{"formula": "La2LuAlO6", "sg": "C2/m", "xc": "r2SCAN", "electron band mass [m₀]": 1.06}
{"formula": "ScAlO3 (scandium aluminum oxide)", "sg": "C2/m, no. 12", "xc": "PBEsol", "mass density [g/cm3]": 3.551, "mean nearest-neighbour distance [angstrom]": 1.829, "length of lattice vector a [angstrom]": 12.60, "unit cell dimension b [angstrom]": 3.116, "length of lattice vector c [angstrom]": 5.839, "β (conventional cell) [degrees]": 101.8, "experiment": "ScAlO3 (perovskite, Pnma): density 4.28 g/cm³"}